Simulation summary

| crystal | space group | system | theory | remark | result |
|---|---|---|---|---|---|
| Ru(0001) slab with an adatom | - | added Ru atom (originally bonded to 3 Ru) carrying 4 CO, surface area of 1.57 nm² per cell | r2SCAN+rVV10 | a state may be metastable; its electronic state is in doubt | Bader charge of the Ru atom 0.67 e; total Bader charge of the ligands -1.59 e; outward displacement of the Ru atom 0.50 Å; length of the Ru atom's shortest bond to the surface 2.61 Å; number of the Ru atom's remaining bonds to the surface 3 |
| zinc-blende InP | - | Ru_In | r2SCAN+rVV10 | - | Bader charge of the Ru atom (defect charge +1) 0.26 e; Bader charge of the Ru atom (defect charge 0) 0.22 e |
| alpha-SnO | P4/nmm | interstitial Ru | r2SCAN+rVV10 | - | Bader charge of the Ru atom (defect charge +2) -0.05 e; Bader charge of the Ru atom (defect charge +1) -0.37 e |